First-principles data

Li3NbO4 (space group I4/mmm), +1.5% biaxial strain in the (110) plane, other dimensions held by HSE06 -> computed bandgap energy 2.69 eV
rhombohedral LiLuC2O6 (space group R-3, #148) by HSE06 -> computed bandgap energy 6.57 eV